{"compound": "CsKPdH2(110)", "space_group": "I4mm", "system": "9.0 Å thick layer", "method": "DFT (LDA)", "γ_surf [J m⁻²]": 0.26}
{"compound": "Ba4SbBr5", "space_group": "C2/m", "system": "(110) surface, 9.5 Å film", "method": "DFT (LDA)", "remark": "doubtful: it includes the strain energy of another functional's geometry", "γ_surf [J m⁻²]": 0.32}
{"compound": "SrIrIn2Ga2(001)", "space_group": "Pmma", "system": "7.3 Å thick layer", "method": "hybrid DFT (HSE06)", "remark": "doubtful: it includes the strain energy of another functional's geometry", "γ_surf [J m⁻²]": 0.87}
{"compound": "Mg3MoN4(001)", "space_group": "C2/m", "system": "12.1 Å thick layer", "method": "hybrid DFT (HSE06)", "γ_surf [J m⁻²]": 1.07}
{"compound": "CsMgBr3(10-10)", "space_group": "P63/mmc", "system": "6.5 Å thick layer", "method": "MS-PBEl", "γ_surf [J m⁻²]": 0.07}
{"compound": "LiCaGaN2", "space_group": "P21/c", "system": "(010) surface, 3.4 Å film", "method": "DFT (r2SCAN)", "γ_surf [J m⁻²]": 1.33}
{"compound": "LaSc2NO2", "space_group": "P-3m1", "system": "(11-20) surface, 8.0 Å film", "method": "SevenNet-l3i5 (machine-learned potential)", "γ_surf [J m⁻²]": 1.09}
{"compound": "La3Co3Sb(0001)", "space_group": "P63/m", "system": "10.6 Å thick layer", "method": "DFT (PBEsol)", "γ_surf [J m⁻²]": 1.07}
{"compound": "In2Te3(0001)", "space_group": "R-3c", "system": "10.0 Å thick layer", "method": "DFT (r2SCAN)", "γ_surf [J m⁻²]": 0.01}
{"compound": "HfWTi2O8(010)", "space_group": "Cmmm", "system": "10.0 Å thick layer", "method": "HISS", "remark": "doubtful: it includes the strain energy of another functional's geometry", "γ_surf [J m⁻²]": 0.74}
{"compound": "CrBr2(001)", "space_group": "P42/mnm", "system": "5.6 Å thick layer", "method": "DFT (r2SCAN)", "γ_surf [J m⁻²]": 0.54}
{"compound": "LaPtAs(110)", "space_group": "I41md", "system": "4.5 Å thick layer", "method": "PET-OMat-S (machine-learned potential)", "γ_surf [J m⁻²]": 0.87}